VTaSe$_5$ (I4mm, #107), at p = 1.5 GPa / TPSS / density of electronic states g(E) within roughly 0.2 eV on either side of the Fermi level: 0.540 states/eV per atom / spin polarization near E$_F$: 35.69 % / largest local spin magnetic moment μ$_{spin}$: 0.873 μB
SrGeCO (P3m1, #156), fixed SrSnCO cell / SCAN (remark: doubtful) / density of electronic states g(E) within roughly 0.2 eV on either side of the Fermi level: 0.046 states/eV per atom
BiCd$_2$Cl (P$\bar{6}$m2, #187) / WC / density of electronic states g(E) within roughly 0.2 eV on either side of the Fermi level: 0.271 states/eV per atom / average Fermi velocity: 4.812 10⁵ m/s
MoNbO$_5$ (Amm2, #38), +2.4% biaxial (001) strain at constant perpendicular cell length / PBEsol / density of electronic states g(E) within roughly 0.2 eV on either side of the Fermi level: 0.291 states/eV per atom / spin polarization near E$_F$: 32.62 % / largest local spin magnetic moment μ$_{spin}$: 0.313 μB / mean in-plane stress σ$_∥$ (positive = tensile): 12.06 GPa